Calculated properties

trigonal intermetallic Co2AgAl [P3m1] (uniaxial strain ∥ [1-100]: -1%) was studied in AM05, where its electronic density of states near the Fermi level (within about 0.2 eV) equals 0.827 states/eV per atom, its average band velocity magnitude at EF equals 2.886 10⁵ m/s, its spin polarization near the Fermi level equals -50.54 % and its maximum local spin moment equals 1.807 μB. Within LDA, ZrVAg [P4/nmm] (at 2.5 GPa) is found to have an electronic density of states near the Fermi level (within about 0.2 eV) of 0.745 states/eV per atom. tetragonal intermetallic PtPdCuSn [I-4m2] was studied in vdW-DF2, where its calculated bandgap equals 0.00 eV. Within N12, FeZn5 [R32] (remark: not the ground state) is found to have a net magnetization of 0.20 μ_B/atom.